tetragonal KNa2Zn2F7 [I4/mmm, no. 139] by DFT (r2SCAN) => hull distance 45 meV/atom, cohesive energy 3.79 eV per atom, volumetric mass density 3.66 g/cc